An O atom (bonded to 1 In, 1 Ga and 1 Zn; to 1 In, 2 Ga and 1 Zn without the defect; 2.34 Å from the defect) at an O vacancy (charge +2; the missing O was bonded to 1 In, 1 Ga and 1 Zn; nearest metals In at 2.2 Å, Ga at 2.4 Å, Zn at 2.7 Å, Zn at 2.8 Å and In at 3.2 Å) in amorphous InGaZnO4 was studied in r²SCAN (remark: such values missed their lab check; a learned potential made the glass), where its electric quadrupole coupling constant C_Q of the O-17 nucleus equals 6.07 MHz and its EFG tensor asymmetry equals 0.32.